Formula, System, Theory, Remark, Result
hydrolytic cleavage by H3O⁺(aq) of the Si–O bond in SiF3-OH, "microsolvated by 3 extra waters, 1 mol/L etchant, associative route", LC-ωPBE-D3(BJ)/SMD//B3LYP-D4, "this method missed its lab check; probably too high, as the hydronium must stay beside the bond", "Gibbs free energy of the reactant complex relative to the separated reactants at 25 °C 31.9 kJ/mol; free energy of the Si–O bond-forming transition state TS1 relative to the isolated reactants at 25 °C 56.4 kJ/mol; relative Gibbs energy of intermediate 1 (adduct, 25 °C, separated reactants = 0) 48.9 kJ/mol; G_rel of the 2nd TS (2 H transfers, T = 25 °C, zero at isolated reactants) 67.3 kJ/mol; second-intermediate free energy referenced to the free reactants (adduct, 25 °C) 48.3 kJ/mol; free energy at 25 °C of the third activated complex (cleavage of the Si-O bond) with the separated reactants taken as zero 57.7 kJ/mol"
oxidation by H2O2(aq) combined with H3O⁺ of the indium-arsenic bond in the In(OH)2(H2O)-AsH2 cluster used to model InAs, "3 additional explicit water molecules, 1 M preassociated etchant, stepwise oxidation", LC-ωPBE-D3(BJ)/SMD//B3LYP-D4, this method missed its lab check; includes the metal's uptake of water; the metal may hold too few waters, "Gibbs free energy of the reactant complex relative to the separated reactants at 25 °C -54.3 kJ/mol; Gibbs energy of the first transition state relative to the separated reactants (As-O forms, O-O breaks and 2 H transfers, 25 °C) 84.0 kJ/mol; Gibbs energy of the first intermediate relative to the separated reactants (with the bond whole and no new group other than water on the metal after the oxidant has split, 25 °C) -318.4 kJ/mol; G_rel of the 2nd TS (2 H transfers, T = 25 °C, zero at isolated reactants) -314.8 kJ/mol; Gibbs energy of the second intermediate relative to the separated reactants (with the bond whole and no new group other than water on the metal after the oxidant has split, 25 °C) -336.8 kJ/mol; Gibbs free energy of TS3 (In-O bond formation) relative to the separated reactants at 25 °C -321.6 kJ/mol"
hydrolytic cleavage of the germanium–silicon bond of the SiGe model compound GeH2(SiH3)-SiH3 facilitated by aqueous H3PO4, "extra explicit H2O: 3, etchant: 1 mol/L, pathway: direct, no adduct", r2SCAN-D4/SMD//B3LYP-D4, this method missed its lab check, "Gibbs free energy of the reactant complex relative to the separated reactants at 25 °C 31.9 kJ/mol; Gibbs energy of activation Δ‡G at 25 °C referenced to the separated reactants (Ge–O bond making, Ge–Si bond breaking, hydrogen transfer) 195.4 kJ/mol; free energy of the product complex with respect to the isolated reactants at 25 °C 36.4 kJ/mol"
the aqueous cleavage of the Ge-O bond of GeF3-OSiH3 (a cluster model of SiGe's oxide) by H2O2 (keeping its O-O bond), "3 further explicit waters, etchant at 1 mol/L, associative path", ωB97M-V/SMD//B3LYP-D4, this method missed its lab check, "Gibbs free energy of the reactant complex relative to the separated reactants at 25 °C 33.5 kJ/mol; relative Gibbs energy of intermediate 1 (adduct, 25 °C, separated reactants = 0) -8.0 kJ/mol; ΔG of TS2 vs. separated reactants (Ge–O formation, 25 °C) 0.7 kJ/mol; second-intermediate free energy referenced to the free reactants (adduct, 25 °C) -18.8 kJ/mol; G_rel of the 3rd intermediate (adduct, T = 25 °C, zero at isolated reactants) -24.1 kJ/mol; G(TS4) − G(separated reactants) for Ge-O cleavage at 25 °C 13.2 kJ/mol"
the aqueous cleavage of the Ge-O bond of Ge(OGeH3)(OH)2-OGeH3 (a cluster model of GeO2) by water, "3 further explicit waters, in pure water, associative path", PBE0-D3(BJ)/SMD//B3LYP-D4, this method missed its lab check, "Gibbs free energy of the reactant complex relative to the separated reactants at 25 °C 8.9 kJ/mol; relative Gibbs energy of intermediate 1 (adduct, 25 °C, separated reactants = 0) 34.9 kJ/mol; second-intermediate free energy referenced to the free reactants (adduct, 25 °C) 61.0 kJ/mol; G_rel of the 3rd intermediate (adduct, T = 25 °C, zero at isolated reactants) 38.9 kJ/mol; G(TS4) − G(separated reactants) for Ge-O cleavage at 25 °C 40.2 kJ/mol; free energy of the product complex with respect to the isolated reactants at 25 °C 12.4 kJ/mol"
the aqueous cleavage of the Ge-O bond of GeH(GeH3)2-OH (a cluster model of germanium) by F⁻, "3 further explicit waters, etchant at 1 mol/L, associative path", ωB97M-V/C-PCM//B3LYP-D4, this method missed its lab check, "Gibbs free energy of the reactant complex relative to the separated reactants at 25 °C 27.9 kJ/mol; relative Gibbs energy of intermediate 1 (adduct, 25 °C, separated reactants = 0) 34.6 kJ/mol; second-intermediate free energy referenced to the free reactants (adduct, 25 °C) 70.8 kJ/mol; free energy of the product complex with respect to the isolated reactants at 25 °C 34.6 kJ/mol"
the aqueous cleavage of the Si-N bond of Si(NH2)3-NHSiH3 (a cluster model of silicon nitride) by water (helped by H2PO4⁻), "3 further explicit waters, etchant at 1 mol/L, associative path", r2SCAN-D4/SMD//B3LYP-D4, this method missed its lab check, "Gibbs free energy of the reactant complex relative to the separated reactants at 25 °C 5.1 kJ/mol; free energy of the Si–O bond-forming transition state TS1 relative to the isolated reactants at 25 °C 28.6 kJ/mol; relative Gibbs energy of intermediate 1 (adduct, 25 °C, separated reactants = 0) -1.0 kJ/mol; Gibbs energy ΔG of transition state 2 (transfer of hydrogen) relative to the infinitely separated reactants at 25 °C -0.7 kJ/mol; second-intermediate free energy referenced to the free reactants (adduct, 25 °C) -24.3 kJ/mol; relative Gibbs energy of the third transition state (hydrogen transfer, 25 °C, separated reactants = 0) -14.8 kJ/mol"
"aqueous cleavage of the Sn-O bond of Sn(OH)3-OIn(OH)2(H2O) (a cluster model of an oxide of In, Ga, Zn or Sn, such as IGZO or ITO) by H3PO4", "microsolvated by 3 extra waters, 1 mol/L etchant, metal binds the entering ligand first", ωB97M-V/SMD//B3LYP-D4, "this method missed its lab check; includes the metal's uptake of water; the metal may hold too few waters; forms with a further bridge, which can be much lower, were left out", "Gibbs free energy of the reactant complex relative to the separated reactants at 25 °C -112.1 kJ/mol; free energy of the Sn–O bond-forming transition state TS1 relative to the isolated reactants at 25 °C -79.7 kJ/mol; relative free energy ΔG of IM1 at 25 °C (bond still intact, new ligand other than water at the metal centre, separated reactants taken as zero) -123.3 kJ/mol; ΔG of TS2 vs. separated reactants (Sn–O formation, 25 °C) -104.6 kJ/mol; G_rel of intermediate 2 after coordination of a new non-water ligand to the metal and before bond cleavage (25 °C, reference: separated reactants) -130.3 kJ/mol; free energy at 25 °C of the third activated complex (cleavage of the Sn-O bond) with the separated reactants taken as zero -61.9 kJ/mol"